Calculated properties

HSE06+SOC run on RbSb2Se4 (space group No. 2), holes in the valence band finished: thermoelectric power at 600 K and a carrier density of 1e+18 cm⁻³ = 612 uV/K, thermoelectric power at 600 K and a carrier density of 1e+19 cm⁻³ = 414 uV/K, thermoelectric power at 600 K and a carrier density of 1e+20 cm⁻³ = 222 uV/K, thermoelectric power at 600 K and a carrier density of 1e+21 cm⁻³ = 68 uV/K
r2SCAN+SOC run on HfCu4Te4 (space group No. 121), holes in the valence band (remark: The undoped crystal's own electrons and holes change the coefficient by 10 μV/K or more up to 10¹⁸ per cm³ at 900 K, and the second set's often at heavier doping and lower temperature too. Those values hang on the gap, and on giving electrons and holes the same relaxation time. r2SCAN usually makes a gap too narrow. HSE06 gives these bands a gap of 1.88 eV) finished: thermoelectric power at 600 K and a carrier density of 1e+18 cm⁻³ = 651 uV/K, thermoelectric power at 600 K and a carrier density of 1e+19 cm⁻³ = 454 uV/K, thermoelectric power at 600 K and a carrier density of 1e+20 cm⁻³ = 269 uV/K, thermoelectric power at 600 K and a carrier density of 1e+21 cm⁻³ = 127 uV/K